Computed values

- P63mc 4H-SiC with 2.78% B occupancy of the C sublattice (1.3×10²¹ cm⁻³), neutral dopant in a periodic supercell, quasi-cubic site with 4 Si neighbors, undoped r2SCAN lattice parameters, 3m site symmetry, without SOC: HSE06 on r2SCAN geometries (remark: not checked against measurements; another form is close in energy, and other methods may prefer it; its carriers are neither clearly free nor bound) conduction-band shift ΔE_c relative to the undoped crystal, aligned at the host cores 0.078 eV, retained spectral weight at the conduction band minimum (CBM) 99 %, B-projected weight of the conduction-band edge 0.9 %, CBM spin splitting (minority − majority) 0.011 eV
- porous organosilicate glass (SiCOH) with two methyl groups to three Si (modelled as Si27C18O45H54), one CO molecule, at one cell's bottleneck, centred 2.93 Å from the nearest atom of the undisturbed glass, closest contact C to H 2.85 Å: transition-state theory on r2SCAN+rVV10 (remark: not checked against measurements; the glass is a bond-switching model; what the saddle joins is unconfirmed; a lower path may be missing; the top is approximate, as no saddle converged; uncertain by an order of magnitude or more; a real film may be far more permeable) log10 of that cell's dilute-gas permeability in mol/(m s Pa) at 25 °C -11.7, log10 of that cell's dilute-gas permeability in mol/(m s Pa) at 200 °C -12.2, log10 of that cell's dilute-gas permeability in mol/(m s Pa) at 400 °C -12.4